Computed values

| formula | space group | case | theory | remark | result |
|---|---|---|---|---|---|
| tetragonal Cu1 Ni2 Sn1 | P4/mmm | P4/mmm order with 67% unlike pairs | PBE | - | density of states within about 0.4 eV of the Fermi energy 0.559 states/eV per atom; energy per atom referenced to the Fm-3m atomic arrangement 62.96 meV per atom |
| orthorhombic Al4 Ge3 Si1 Y4 | Amm2 | +3% biaxial strain in the (001) plane, other dimensions held | PBEsol | - | density of states within about 0.4 eV of the Fermi energy 0.327 states/eV per atom; total energy per atom referenced to zero strain 21.56 meV per atom; direction-averaged in-plane stress σip (positive for tension) 5.559 GPa |
| TaMo3Se8 | Imm2 | -1% biaxial strain in the (010) plane | PBE | doubtful | density of states within about 0.4 eV of the Fermi energy 0.277 states/eV per atom |
| hexagonal C1 Si5 | P-6m2 | - | AM05 | - | density of states within about 0.4 eV of the Fermi energy 0.132 states/eV per atom |
| monoclinic C2 Ge4 Pb1 Si5 | Cm | - | rSCAN | - | density of states within about 0.4 eV of the Fermi energy 0.049 states/eV per atom |
| monoclinic S6 Se2 Sn1 W3 | Pm | +1% biaxial strain in the (001) plane | PBE+D3(BJ) | - | density of states within about 0.4 eV of the Fermi energy 0.185 states/eV per atom; total energy per atom referenced to zero strain 2.429 meV per atom; direction-averaged in-plane stress σip (positive for tension) 2.100 GPa |
| hexagonal N2 Nb1 Ta1 | P-6 | +1.5% shear strain between [11-20] and [1-100] | PBE | - | density of states within about 0.4 eV of the Fermi energy 0.126 states/eV per atom |
| Ta3Nb5N8 | P3m1 | -2.4% biaxial strain in the (0001) plane | PBEsol | - | density of states within about 0.4 eV of the Fermi energy 0.091 states/eV per atom; total energy per atom referenced to zero strain 32.44 meV per atom; direction-averaged in-plane stress σip (positive for tension) -20.87 GPa |
| hexagonal Mo1 Ni6 Si6 | P6/mmm | - | r2SCAN+rVV10 | - | density of states within about 0.4 eV of the Fermi energy 0.397 states/eV per atom |
| Mo4Cr4CN7 | P3m1 | +2% biaxial strain in the (0001) plane | r2SCAN | doubtful | density of states within about 0.4 eV of the Fermi energy 0.599 states/eV per atom |
| orthorhombic Hf1 N3 Zr2 | Cmcm | - | PBE | doubtful | density of states within about 0.4 eV of the Fermi energy 0.306 states/eV per atom |
| orthorhombic Co1 Mn1 Pd2 | Pmmm | on the lattice of MnCoNi2 | LDA | - | density of states within about 0.4 eV of the Fermi energy 1.241 states/eV per atom; maximum atom-resolved spin moment 2.111 μB |
| trigonal Al4 C1 N3 Zr8 | P-3m1 | - | WC | - | density of states within about 0.4 eV of the Fermi energy 0.381 states/eV per atom |
| rhombohedral I2 P2 Sb2 Zn1 | R3m | - | rVV10 | - | density of states within about 0.4 eV of the Fermi energy 0.428 states/eV per atom |
| monoclinic Ir4 Si4 Ta2 Ti1 Zr1 | Pm | -2% biaxial strain in the (001) plane | PBE | - | density of states within about 0.4 eV of the Fermi energy 0.504 states/eV per atom; total energy per atom referenced to zero strain 15.86 meV per atom; direction-averaged in-plane stress σip (positive for tension) -8.430 GPa |
| monoclinic S3 Se2 Sn4 Te3 | Pm | -3.6% uniaxial strain along [010] | optB86b-vdW | - | density of states within about 0.4 eV of the Fermi energy 0.330 states/eV per atom |
| monoclinic Li1 Mn2 O3 | C2/c | - | r2SCAN | not the ground state | density of states within about 0.4 eV of the Fermi energy 0.262 states/eV per atom; spin polarization near the Fermi level 81.74 %; maximum atom-resolved spin moment 3.956 μB |
| trigonal Ge2 S3 Se1 | P3m1 | - | PBE+D3(BJ) | - | density of states within about 0.4 eV of the Fermi energy 0.161 states/eV per atom |
| orthorhombic Hf1 Nb2 O8 Zr1 | C222 | - | r2SCAN | doubtful | density of states within about 0.4 eV of the Fermi energy 0.497 states/eV per atom |
| trigonal C2 Si1 W1 | P3m1 | at 4 GPa | PBEsol | - | density of states within about 0.4 eV of the Fermi energy 0.329 states/eV per atom |
| trigonal Al4 Cu3 Ni5 | P3m1 | at 20 GPa | PBEsol | - | density of states within about 0.4 eV of the Fermi energy 0.443 states/eV per atom |
| HfTiSi4 | C2/m | - | LDA | - | density of states within about 0.4 eV of the Fermi energy 0.264 states/eV per atom |
| ScVZn2 | P4/mmm | spins ferromagnetic | PBEsol | - | density of states within about 0.4 eV of the Fermi energy 0.892 states/eV per atom; spin polarization near the Fermi level 0.35 %; maximum atom-resolved spin moment 1.282 μB |
| hexagonal Hf5 N6 Zr1 | P-6m2 | -2% biaxial strain in the (0001) plane | PBEsol | - | density of states within about 0.4 eV of the Fermi energy 0.266 states/eV per atom; total energy per atom referenced to zero strain 20.22 meV per atom; direction-averaged in-plane stress σip (positive for tension) -13.69 GPa |